Computed values

## rhombohedral ordered Ga0.8Al0.2P0.6As0.4(11-20) (#160), 5.9-Å-thick slab
MACE-MPA-0 (machine-learned potential) results
γ_surf: 0.68 J m⁻²

## orthorhombic Rb2Cu2TiTe4 (#21), zinc dopant on a copper site (site 2 of 2), 1 out of 8
PBEsol+DMFT results
long-time d-shell moment in the paramagnet (maximum over sites): 0.637 Bohr magnetons
largest instantaneous d-shell moment m_inst: 1.620 Bohr magnetons

## CdClI (P21/m), sheet, 1 layer
HSE06+D3 results
calculated Eg: 3.91 eV

## MgI2 (R-3m), sheet, 2 layers
MS1 results
directionally averaged hole effective mass (harmonic mean): 0.737 mₑ

## NaAgTa2N4 (I-4)
HSE12s results
calculated Eg: 2.98 eV

## hexagonal V2GaC (#194), ruthenium dopant on a vanadium site, 1 out of 16
HSE results
density of states N(E) averaged over approximately EF ± 0.4 eV: 0.415 states/eV per atom

## trigonal RbAg3Se2 (#164), neutral silver self-interstitial, 36-atom host supercell, chemical potentials taken from the elemental phases
PET-OMat-S (machine-learned potential) results
defect formation enthalpy ΔHf: 0.71 eV

## orthorhombic TlHgAsS3 (#64), silver dopant on a mercury site, 1 out of 4
HSE results
calculated widest DOS gap near the Fermi level EF: 1.652 eV
calculated energy gap between occupied and unoccupied states: 0.000 eV

## tetragonal BeCd3S4(100) (#121), 14.0-Å-thick slab
HSEsol results
calculated Eg (direct): 1.603 eV

## rhombohedral BiGaSnTe (#160), neutral gallium-on-bismuth antisite defect, 28-atom host supercell, chemical potentials taken from the elemental phases
r2SCAN+D3(BJ) results
defect formation enthalpy ΔHf: 0.64 eV

## orthorhombic SnPtO4(100) (#65), 6.5-Å-thick slab
BEEF-vdW results
electron affinity χ: 6.71 eV

## tetragonal VCuAl (#107), neutral vanadium-on-aluminum antisite defect, cell size N_atoms = 27
DFT-LDA results
density of states N(E) averaged over approximately EF ± 0.4 eV: 0.650 states/eV per atom

## trigonal W2TiSiC4 (#156)
SG4 results
remark: doubtful: the average over energy may be far from the value at the Fermi level itself, and can even change the other way
density of states N(E) averaged over approximately EF ± 0.4 eV: 0.415 states/eV per atom

## monoclinic HfSe3 (#11), palladium dopant on a selenium site (site 3 of 3), 1 out of 24
GW (G0W0@r2SCAN) results
calculated widest DOS gap near the Fermi level EF: 1.033 eV
calculated energy gap between occupied and unoccupied states: 1.033 eV
observed: undoped HfSe3 (ZrSe3 type, P21/m): optical gap 1.02 eV (diffuse reflectance spectroscopy)

## monoclinic VCrCl4I2 (#12)
r2SCAN+rVV10 results
remark: not the ground state
crystal density: 3.648 g cm⁻³
mean nearest-neighbour (NN) spacing: 2.447 Å
a-axis length: 6.862 Å
b lattice parameter: 10.90 Å
cell parameter along the c axis: 6.071 Å
angle β between the conventional lattice vectors a and c: 90.97 deg

## orthorhombic Au2Cu3(001) (#71), 14.6-Å-thick slab
GGA-PBEsol results
density of states N(E) averaged over approximately EF ± 0.2 eV: 0.299 states/eV per atom

## rhombohedral SnGeBi2Te5 (#160), neutral germanium-on-tin antisite defect, cell size N_atoms = 36
HSE results
calculated widest DOS gap near the Fermi level EF: 0.417 eV
calculated energy gap between occupied and unoccupied states: 0.417 eV

## orthorhombic Li2Ba2BiSb (#74)
LAK results
remark: doubtful: it includes the strain energy of another functional's geometry
formation enthalpy: -0.93 eV per atom

## tetragonal ordered Mg3In0.75Ga0.25 (#123)
optB88-vdW results
remark: doubtful
density of states N(E) averaged over approximately EF ± 0.4 eV: 0.354 states/eV per atom

## pyrite-type PdSe2, carbon dopant on a selenium site, 1 out of 16
BEEF-vdW results
density of states N(E) averaged over approximately EF ± 0.4 eV: 0.571 states/eV per atom

## W5Mo3 (R32), (10-10) surface, 6.1 Å film
r²SCAN results
workfunction: 4.46 eV

## hexagonal Ta2NbVN4 (#187), boron dopant on a nitrogen site (next to 3 Ta and 3 V), 1 out of 16
r2SCAN+rVV10 results
remark: doubtful: the moment doesn't fit the electron count, so bands are partly filled on this k-mesh
total spin magnetic moment of the cell: 0.620 Bohr magnetons
max. atomic spin moment ms: 0.099 Bohr magnetons

## Zr2TiNbN4 (P4mm), (110) surface, 8.9 Å film
MACE-MPA-0 (machine-learned potential) results
γ_surf: 1.21 J m⁻²

## monoclinic TaPt2S5Te (#8)
GGA-PBEsol results
density of states N(E) averaged over approximately EF ± 0.4 eV: 0.289 states/eV per atom